[r²SCAN] (001)-oriented OsScPb₂O₆ surface (Ima2, No. 46): surface energy = 0.58 J/m^2